Calculated properties

With WC, we obtain for GaFe2Mn (#225) (remark: not the ground state) a magnetization M of 0.52 μB/atom.
With optB88-vdW, we obtain for CdRbPO4 (#82) a ΔHf of -2.04 eV atom⁻¹.
With SOGGA11, we obtain for BeSrSbH (#156) (uniaxial ε_[0001] = +3%, ε⊥ = 0) a lowest Γ-point phonon frequency excluding acoustic modes (imaginary reported as negative) of 104.7 cm-1.
With rSCAN, we obtain for ZnPtSr2 (#160) a DOS within ~0.2 eV of EF of 0.579 states/eV per atom and an average vF of 5.100 10⁵ m/s.
Calculations on Cu3AsSe4 (#215) with PET-OMat-S (machine-learned potential) yield a volume per atom of 22.1 A^3/atom.
With HISS, we obtain for PtNiTe10 (#12) a volume per atom of 28.9 A^3/atom.
With DFT (r2SCAN), we obtain for AgCo2Hf (#123) (remark: without LO-TO splitting) an ω_max(Γ) of 251 cm-1.
Calculations on BiAuCa2 (#225) (-1.5% (001) biaxial strain) with hybrid DFT (HSE06) yield a strain energy per atom of 4.225 meV atom⁻¹ and an average in-plane stress (tensile positive) of -1.669 GPa.
With hybrid DFT (HSE06), we obtain for MgSn (P-6m2) a volume per atom of 24.4 A^3/atom.
Calculations on TaSn2ScO6 (#38) with DFT-PBEsol yield a lowest Γ-point phonon frequency excluding acoustic modes (imaginary reported as negative) of 63.06 cm-1, an orientationally averaged electronic relative permittivity εr,∞ of 6.164, a lattice thermal conductivity at 300 K, averaged over x, y and z of 2.014 W/(m K), an isotropic average of the lattice thermal conductivity tensor at 300 K in the absence of isotopic disorder of 2.023 W/(m K) and an isotropically averaged refractive index n(λ → ∞) of 2.483.
Calculations on Cd3MgSeTe3 (#25) with PBE0-1/3 yield a calculated bandgap of 2.92 eV.
Calculations on Ga2In2SSe3 (#6) (ε_biax = -3% in the (001) plane, all other strains zero) with r²SCAN+D3(BJ) yield a strain energy per atom of 17.15 meV atom⁻¹ and an average in-plane stress (tensile positive) of -3.723 GPa.
With DFT (r2SCAN), we obtain for MgHgSeTe (Cm) (on the lattice of MnHgSeTe) a highest phonon frequency at q = 0 for the cell used in the calculation of 297.6 cm-1.
With DFT (r2SCAN), we obtain for Ac2CdO4 (#139) a conduction-band effective mass of 0.53 m_e.
Calculations on YK2O6Br (#225) with vdW-DF-cx (remark: without LO-TO splitting) yield an ω_max(Γ) of 708 cm-1.
With DFT (r2SCAN), we obtain for SnSi7 (#121) (-1% (001) biaxial strain) a volume per atom of 21.4 A^3/atom.
With DFT-PBEsol, we obtain for ZnO (+0.5% [1-100] uniaxial strain) a lowest Γ-point phonon frequency excluding acoustic modes (imaginary reported as negative) of 88.45 cm-1, a lattice thermal conductivity at 300 K, averaged over x, y and z of 46.19 W/(m K), a κph(300 K) perpendicular to the c axis of 44.78 W/(m K), a lattice contribution to the c-axis thermal conductivity at 300 K of 49.00 W/(m K) and an isotropic average of the lattice thermal conductivity tensor at 300 K in the absence of isotopic disorder of 51.15 W/(m K). Experimentally, unstrained ZnO (P63mc) has a thermal conductivity of 54 W/(m K) (single crystal, along c, 300 K). Experimentally, unstrained ZnO (hexagonal, P63mc) has a thermal conductivity of 54 W/(m K) (300 K, mean over crystal axes). Experimentally, unstrained ZnO (wurtzite, P63mc) has a thermal conductivity of 60 W/(m K) (in the basal plane).
With LAK, we obtain for Al2PSb (#160) (ε_biax = +2.4% in the (0001) plane, all other strains zero) a strain energy per atom of 13.95 meV atom⁻¹ and an average in-plane stress (tensile positive) of 3.499 GPa.
With GAM, we obtain for Mo2VTiO6 (#146) (+2.4% (0001) biaxial strain) a DOS within ~0.2 eV of EF of 0.473 states/eV per atom, a near-EF spin polarization of 72.17 % and a maximum atom-resolved spin moment of 1.668 Bohr magnetons.
With hybrid DFT (HSE06), we obtain for Al3PtNb2 (#65) (ε_biax = +2% in the (001) plane, all other strains zero) (remark: without LO-TO splitting) an ω_max(Γ) of 330 cm-1.
With AM05, we obtain for Zn4AuNi3Sr2 (#38) a volume per atom of 18.1 A^3/atom.
Calculations on Ga2VTa (#38) with rev-vdW-DF2 yield a DOS within ~0.2 eV of EF of 0.361 states/eV per atom and an average vF of 3.451 10⁵ m/s.
Calculations on Sc2InAl2N5 (C2/m) (-1% biaxial strain in the (001) plane) with DFT (r2SCAN) yield a total (electronic + ionic) dielectric constant of 37.0.
Calculations on LiCaP (P-6m2) (on the lattice of LiSrP) with hybrid DFT (HSE06) yield a calculated bandgap of 1.02 eV.
Calculations on Ca2CuO3 (Immm) with optB88-vdW yield a DOS within ~0.2 eV of EF of 0.120 states/eV per atom.
With PBE0, we obtain for ScLiC (#216) (-2% [111] uniaxial strain) a calculated smallest direct gap of 2.315 eV.
With hybrid DFT (HSE06), we obtain for β-SiC a calculated bandgap of 2.25 eV. Experimentally, SiC (F-43m) has a band gap of 2.3 eV (3C, indirect).
With BEEF-vdW, we obtain for In2ZnGeO6 (#164) (in the ZnGa2GeO6 lattice) a lowest Γ-point phonon frequency excluding acoustic modes (imaginary reported as negative) of -38.10 cm-1.
Calculations on Pb2K2S3 (#12) with hybrid DFT (HSE06) yield an average distance from the K site to its 4 nearest neighbors of 3.098 Å.
With hybrid DFT (HSE06), we obtain for antiperovskite Mn4N (Pm-3m) (+1% uniaxial strain along [001]) a DOS within ~0.2 eV of EF of 0.536 states/eV per atom, a near-EF spin polarization of -82.61 %, a maximum atom-resolved spin moment of 4.202 Bohr magnetons, a strain energy per atom of 0.270 meV atom⁻¹ and a uniaxial stress (+ tensile, − compressive) of 0.553 GPa. Experimentally, unstrained Mn4N (ε, Pm-3m) has an ordered moment of 3.85 μB (for Mn, 77 K, corner site Mn I (0,0,0), neutron diffraction).
Calculations on zinc blende InN with hybrid DFT (HSE06) yield a calculated bandgap of 0.49 eV. In the lab, it shows a band gap of 0.61 eV (zincblende, direct).
Calculations on AlInScZr (#139) with DFT (r2SCAN) yield a DOS within ~0.2 eV of EF of 0.759 states/eV per atom.